DFT results

According to r²SCAN, AgCd2IO6 (space group R3) has an occupation n_4d per Ag atom of 9.9, an occupied Ag 4d band centre relative to the VBM of -1.45 eV, an occupation n_4d per Cd atom of 9.9, an occupied Cd 4d band centre relative to the VBM of -7.07 eV, an occupation n_5p per I atom of 1.5 and an occupied I 5p band centre relative to the VBM of -6.86 eV.
At the r2SCAN+rVV10 level, C6H4BF3O2 (space group P-1) shows a conduction-band effective mass of 2.30 m_e.
At the r2SCAN+rVV10 level, Ba2Cu2SbAs (space group P-6m2) shows an α_s (opaque sample) of 62 %, a T_lum (film thickness 10 nm) of 31 %, a width of the photon-energy range with hyperbolic dispersion of 0.00 eV and an average interband contribution to Im(ε) in the 800–2500 nm range of 2.2.
At the r²SCAN level, WMo2 (space group Cmcm) shows an atomic volume of 15.7 Å³ per atom.
At the HSE level, Na6CoSe4 (space group P63mc) shows a computed direct band gap of 2.85 eV.
At the r²SCAN level, Na2CaOsO6 (space group P21/c) shows a conduction-band effective mass of 0.91 m_e.
At the r²SCAN level, KSr2F6 (space group Immm) shows a principal EFG component V_zz at the K site of 4.13 ×10²¹ V/m², an asymmetry parameter of the electric field gradient at K of 0.29, a magnitude of C_Q(K) of 6.03 MHz, a highest nuclear quadrupole resonance frequency of potassium of 3.06 MHz, a principal EFG component V_zz at the Sr site of -2.39 ×10²¹ V/m² and an asymmetry parameter of the electric field gradient at Sr of 0.25.
According to r2SCAN+U+rVV10, CsNa2TiCl6 (space group P1) has a heat of formation of -2.04 eV/atom.
According to r²SCAN, NiIr3Ga4 (space group I4/mmm) has a real part of the dielectric constant at a wavelength of 633 nm of -1.0 and an imaginary part of the dielectric function at 633 nm of 17.
According to r²SCAN, MoCrIr6 (space group P-6m2) has an imaginary part of the interband dielectric function at 0.5 eV of 104, an imaginary part of the interband dielectric function at 0.75 eV of 55, an imaginary part of the interband dielectric function at 1 eV of 44, an imaginary part of the interband dielectric function at 1.25 eV of 36, an imaginary part of the interband dielectric function at 1.5 eV of 34 and an imaginary part of the interband dielectric function at 2 eV of 39.
At the r²SCAN level, Sc2Zn2In (space group Cmmm) shows an occupation n_3d per Sc atom of 2.0, a centre of gravity of the occupied Sc 3d states with respect to the Fermi energy of -1.54 eV, an occupation n_3d per Zn atom of 9.9, a centre of gravity of the occupied Zn 3d states with respect to the Fermi energy of -7.42 eV, an occupation n_5s per In atom of 1.3 and a centre of gravity of the occupied In 5s states with respect to the Fermi energy of -5.93 eV.
According to r²SCAN, the 189Os Mössbauer spectrum of RbK3Os2O6 (space group P-3) has an Os Mössbauer isomer shift with respect to the ¹⁸⁹Ir source of -2.64 mm/s.
At the r²SCAN level, La3RuC4 (space group C2/m) shows a La-5d N(E_F) per eV per La atom of 0.57, a La-4f N(E_F) per eV per La atom of 0.092, a Ru-4d N(E_F) per eV per Ru atom of 0.41 and a C-2p N(E_F) per eV per C atom of 0.20.
At the r2SCAN+U level, Sr2BiFeO6 (space group P21/c) shows an occupation n_6s per Bi atom of 1.0, an occupied Bi 6s band centre relative to the VBM of -9.46 eV, an occupation n_6p per Bi atom of 1.1, an occupied Bi 6p band centre relative to the VBM of -4.55 eV, an occupation n_3d per Fe atom of 5.6 and an occupied Fe 3d band centre relative to the VBM of -5.92 eV.
At the r2SCAN with spin–orbit coupling level, ordered Cs0.4Na0.6H (space group C2/m) shows a spin splitting of the valence band of 0.00 meV, a valence-band linear Rashba/Dresselhaus spin-splitting coefficient of 0.00 eV Å, a spin-orbit-induced spin splitting in the conduction band of 0.00 meV and a CB spin-splitting coefficient α of 0.00 eV Å.
According to r²SCAN, BaMg2Ga4 (space group Immm) (remark: metallic, and in good metals electrons carry most of the heat) has a bulk-to-shear modulus ratio of 2.58, a v_l of 3.89 km s⁻¹, a transverse acoustic velocity of 1.97 km s⁻¹, a Debye-averaged speed of sound of 2.21 km s⁻¹, a Debye characteristic temperature of 228 K and a κ_min of 0.52 W m⁻¹ K⁻¹.